Simulation summary

Ba8RhP3I4 (R-3m); r²SCAN+rVV10; formation energy from the elements -1.5 eV/atom